## Ti-W-Ni compound Ti2WNi (P4/mmm), (110) surface plane, 10.9 Å thick film
TM results
density of states within about 0.2 eV of the Fermi energy: 1.167 states/eV per atom